{"formula": "reaction Mo(CH2CHCH2)Cp(CO)2* → Mo(CH2CHCH2)Cp(CO)* + CO* on Mo(110) precovered with 11.4 O per nm²", "case": "supercell area of 1.75 nm²", "xc": "harmonic transition-state theory on rev-vdW-DF2", "remark": "this method missed its lab check on clean surfaces' barriers; the layer has a lower arrangement that the search missed; the layer rearranges into a higher form than its reference, and a lower one may exist; only an estimate, as no saddle converged; may be too fast, as any rise to the separated fragments isn't counted", "log10 of the reaction probability per collision from the gas (300 °C, if the layer doesn't block it)": -5.2}
{"formula": "elementary step N2H4* → NH2NH* + H* on CH2CHCH2-covered Ru(0001) with 2.9 preadsorbed CH2CHCH2 per nm²", "case": "supercell area of 1.02 nm²", "xc": "harmonic transition-state theory on rev-vdW-DF2", "remark": "this method missed its lab check on clean surfaces' barriers; any barrier to entering the layer is left out", "log10 of the reaction probability per collision from the gas (300 °C, if the layer doesn't block it)": 0.0}
{"formula": "the reaction O2* → 2 O* on Rh(211) precovered with 1.7 (Cp) per nm²", "case": "1.78 nm² cell", "xc": "harmonic transition-state theory on RPBE//rev-vdW-DF2", "remark": "the search may have missed a lower arrangement of the layer; any barrier to entering the layer is left out", "log10 of the reaction probability per collision from the gas (300 °C, if the layer doesn't block it)": 0.0}